First-principles data

Formula; Case; Method; Remark; Result
amorphous In-Zn oxide (In:Zn = 1:2); "metal with a share of the trapped electrons at interstitial H (charge -1; with two electrons trapped on metals)"; HSE06 ΔSCF on r²SCAN geometries; "not checked against measurements; a learned potential made the glass; without the cell's charged background, about 0.2 eV higher per unit of positive charge; most sites may ionize in a larger cell; most sites include a lasting rearrangement of the glass; most sites are probably less stable than at charge +1"; "core-level Zn 2p binding-energy shift (relative to its element's mean in the defect-free film, mean over 16 sites where that is Zn) -0.14 eV; core-level Zn 2p binding-energy shift (relative to its element's mean in the defect-free film, lowest of 16 sites where that is Zn) -0.98 eV; core-level Zn 2p binding-energy shift (relative to its element's mean in the defect-free film, highest of 16 sites where that is Zn) 0.48 eV"
amorphous In-Ga-Zn oxide (In:Ga:Zn = 1:4:1); "Zn atom (neighbours O at 1.84, 1.85 and 1.98 Å; nearest metal In at 3.07 Å; 3.83 Å from the defect) at an O vacancy (charge +2; the missing O was bonded to 1 In and 2 Ga; nearest metals Ga at 2.1 Å, In at 2.1 Å, Ga at 2.6 Å, Ga at 3.0 Å and In at 3.5 Å)"; r²SCAN ΔSCF; "not checked against measurements; a learned potential made the glass; without the cell's charged background, about 0.2 eV higher per unit of positive charge"; core-level Zn 2p binding-energy shift (relative to its element's mean in the defect-free film) 0.69 eV